| compound | space group | case | functional | remark | ¹¹⁵In nuclear quadrupole coupling constant [MHz] |
|---|---|---|---|---|---|
| bixbyite diindium trioxide | Ia3̄ | Zn_In–N_O pair, charge +3, spin 1/2, on the In site with 6 O at a mean 2.19 Å, about C1 symmetry, nucleus: In with 5 O at 2.07 to 2.17 Å, 3.69 Å from the atom with the most spin | DD-PBE0 on HSE06 geometries | the sign means little, as η is near 1 | -192 |